Simulation summary

MgGeS$_{3}$ in P2$_{1}$/c, monoclinic by r2SCAN+rVV10 -> m$_{e}$* 0.46 m0
AlCsAs$_{2}$O$_{7}$ in P-1, triclinic by DFT (r2SCAN) -> m$_{e}$* 0.50 m0
GeV$_{4}$Se$_{4}$S$_{4}$ in F-43m, cubic by DFT (r2SCAN) -> m$_{e}$* 1.10 m0
SnPmSbO$_{6}$ in P-31c, trigonal by DFT (r2SCAN) -> m$_{e}$* 0.40 m0
Li3YBr6 in C2/c by r2SCAN+rVV10 -> m$_{e}$* 1.50 m0
Rb$_{3}$NdV$_{2}$O$_{8}$ (rubidium neodymium vanadium oxide) in P-3m1, trigonal by DFT (r2SCAN) -> m$_{e}$* 1.50 m0
SrV2SiO8 in P-3 by DFT (r2SCAN) -> m$_{e}$* 8.00 m0
Cs$_{2}$BaTa$_{2}$O$_{7}$ (cesium barium tantalum oxide) in I4/mmm, tetragonal by DFT (r2SCAN) -> m$_{e}$* 0.48 m0